compound & space group & case & theory & local magnetic moment on K in the transition state [μB] & saddle-point relaxation volume [Å3] & shortest K-Cu interatomic distance at the saddle point [Å] & shortest K-Al interatomic distance at the saddle point [Å] \\
\hline
tetragonal Al$_2$Cu & I4/mcm, no. 140 & vacancy-assisted K migration, substitutional on the Al site, paired with V_Al & r2SCAN & 0 & 22.7 & 2.85 & 2.92 \\